DFT results

TaRuNi4 in F-43m by PBEsol+DMFT => largest lasting moment of a d shell in the paramagnet 0.273 μB, largest instantaneous moment of a d shell 1.532 μB, mass enhancement of the quasiparticles 1.576
Zr2Nb2CoIrSi4 in C222 by PBEsol+DMFT => largest lasting moment of a d shell in the paramagnet 0.534 μB, largest instantaneous moment of a d shell 1.729 μB, mass enhancement of the quasiparticles 1.290
TaRhGe in F-43m by PBEsol+DMFT => largest lasting moment of a d shell in the paramagnet 0.000 μB, largest instantaneous moment of a d shell 1.228 μB
LaRuSi in P4/nmm by PBEsol+DMFT => largest lasting moment of a d shell in the paramagnet 0.079 μB, largest instantaneous moment of a d shell 1.448 μB, mass enhancement of the quasiparticles 1.040
PdNO2F6 in Cmmm, at 1.5 GPa by PBEsol+DMFT => largest lasting moment of a d shell in the paramagnet 0.729 μB, largest instantaneous moment of a d shell 1.381 μB
LiRuF6 in P312, (11-20) in-plane biaxial strain of +3% by PBEsol+DMFT => largest lasting moment of a d shell in the paramagnet 2.607 μB, largest instantaneous moment of a d shell 2.836 μB
ScPd4ZnGa2 in P4/mmm by PBEsol+DMFT => largest lasting moment of a d shell in the paramagnet 0.009 μB, largest instantaneous moment of a d shell 0.706 μB, mass enhancement of the quasiparticles 1.013
Y2CoPtB in P4/mmm by PBEsol+DMFT => largest lasting moment of a d shell in the paramagnet 0.369 μB, largest instantaneous moment of a d shell 1.459 μB, mass enhancement of the quasiparticles 1.351
TaNi2 in I4/mmm by PBEsol+DMFT => largest lasting moment of a d shell in the paramagnet 0.039 μB, largest instantaneous moment of a d shell 1.039 μB, mass enhancement of the quasiparticles 1.156
diiron silicide (Fe2Si) in P-3m1, shear strain of +1.5% between the [0001] and [11-20] directions by PBEsol+DMFT => largest lasting moment of a d shell in the paramagnet 2.299 μB, largest instantaneous moment of a d shell 2.572 μB
Ti7Ge in Pm-3 by PBEsol+DMFT => largest lasting moment of a d shell in the paramagnet 0.266 μB, largest instantaneous moment of a d shell 1.681 μB, mass enhancement of the quasiparticles 1.255
Mn2B2Si in Cmmm, (001) in-plane biaxial strain of -2.4% by PBEsol+DMFT => largest lasting moment of a d shell in the paramagnet 0.446 μB, largest instantaneous moment of a d shell 1.842 μB, mass enhancement of the quasiparticles 1.550
NbHfAl in Imma by PBEsol+DMFT => largest lasting moment of a d shell in the paramagnet 0.170 μB, largest instantaneous moment of a d shell 1.782 μB, mass enhancement of the quasiparticles 1.093
RhCo7 in Fm-3m by PBEsol+DMFT => largest lasting moment of a d shell in the paramagnet 0.909 μB, largest instantaneous moment of a d shell 1.662 μB, mass enhancement of the quasiparticles 2.371
Ta2NbSi2 in P4/mbm by PBEsol+DMFT => largest lasting moment of a d shell in the paramagnet 0.121 μB, largest instantaneous moment of a d shell 1.717 μB, mass enhancement of the quasiparticles 1.048
C54 niobium disilicide by PBEsol+DMFT => largest lasting moment of a d shell in the paramagnet 0.022 μB, largest instantaneous moment of a d shell 1.709 μB, mass enhancement of the quasiparticles 1.064
Ru2PdAl3 in Cmmm by PBEsol+DMFT => largest lasting moment of a d shell in the paramagnet 0.031 μB, largest instantaneous moment of a d shell 1.356 μB, mass enhancement of the quasiparticles 1.095
ScTiB4 in P6/mmm by PBEsol+DMFT => largest lasting moment of a d shell in the paramagnet 0.067 μB, largest instantaneous moment of a d shell 1.539 μB, mass enhancement of the quasiparticles 1.044
Ba2Au2CoO2Se2 in I4/mmm by PBEsol+DMFT => largest lasting moment of a d shell in the paramagnet 2.859 μB, largest instantaneous moment of a d shell 2.897 μB
K2TlVSe4 in I-42m, -1% strain applied along the [001] axis by PBEsol+DMFT => largest lasting moment of a d shell in the paramagnet 0.035 μB, largest instantaneous moment of a d shell 1.738 μB
Mo2AuC in P63/mmc, in the Nb2AuC lattice by PBEsol+DMFT => largest lasting moment of a d shell in the paramagnet 0.119 μB, largest instantaneous moment of a d shell 1.772 μB, mass enhancement of the quasiparticles 1.111
trimanganese silicide (Mn3Si) in P63/mmc, in the Mn3Ge lattice by PBEsol+DMFT => largest lasting moment of a d shell in the paramagnet 1.506 μB, largest instantaneous moment of a d shell 2.416 μB, mass enhancement of the quasiparticles 3.405
Ru2Rh in P-6m2 by PBEsol+DMFT => largest lasting moment of a d shell in the paramagnet 0.128 μB, largest instantaneous moment of a d shell 1.613 μB, mass enhancement of the quasiparticles 1.198
Fe2Mn3Ni in C2/m, in the Fe2Pd3Ni lattice by PBEsol+DMFT => largest lasting moment of a d shell in the paramagnet 3.344 μB, largest instantaneous moment of a d shell 3.557 μB
ZrTiGeSi3 in C2 by PBEsol+DMFT => largest lasting moment of a d shell in the paramagnet 0.107 μB, largest instantaneous moment of a d shell 1.620 μB, mass enhancement of the quasiparticles 1.059
BaSrHfNbO6 in F-43m by PBEsol+DMFT => largest lasting moment of a d shell in the paramagnet 0.370 μB, largest instantaneous moment of a d shell 1.479 μB, mass enhancement of the quasiparticles 1.395
delafossite RhPdO2 by PBEsol+DMFT => largest lasting moment of a d shell in the paramagnet 0.131 μB, largest instantaneous moment of a d shell 1.033 μB, mass enhancement of the quasiparticles 1.309
Sr2MnO2Cl2 in I4/mmm, +1.6% strain applied along the [001] axis by PBEsol+DMFT => largest lasting moment of a d shell in the paramagnet 4.788 μB, largest instantaneous moment of a d shell 4.810 μB
Sc2CrMn2Fe in C2/m by PBEsol+DMFT => largest lasting moment of a d shell in the paramagnet 2.067 μB, largest instantaneous moment of a d shell 2.831 μB
Co5Ni in P4/mmm by PBEsol+DMFT => largest lasting moment of a d shell in the paramagnet 0.934 μB, largest instantaneous moment of a d shell 1.659 μB, mass enhancement of the quasiparticles 2.392
InNiSb in F-43m by PBEsol+DMFT => largest lasting moment of a d shell in the paramagnet 0.046 μB, largest instantaneous moment of a d shell 0.954 μB, mass enhancement of the quasiparticles 1.166
face-centered cubic palladium by PBEsol+DMFT => largest lasting moment of a d shell in the paramagnet 0.132 μB, largest instantaneous moment of a d shell 0.735 μB, mass enhancement of the quasiparticles 1.288